With r2SCAN, we obtain for an O atom (bonded to 1 In and 2 Ga; to 1 In, 2 Ga and 1 Zn without the defect; 2.37 Å from the defect) at interstitial H (charge -1; as a hydroxyl; nearest metals Ga at 2.3 Å, Ga at 2.3 Å, Zn at 2.4 Å, Zn at 2.5 Å and In at 3.2 Å) in amorphous InGaZnO4 (cooled at 270 K/ps) (remark: not checked against measurements; a learned potential made the glass; metals trap two of the electrons, and in HSE06 such forms are almost never as stable as charge +1; includes a lasting rearrangement of the glass; without the cell's charged background, about 0.2 eV higher per unit of positive charge; with the core hole its sign may differ) an initial-state O 1s core-level shift (CLS) from the mean O binding energy in the defect-free film of -0.40 eV and an O 1s binding energy shift without final-state effects, relative to the same atom in the absence of the defect of -0.05 eV.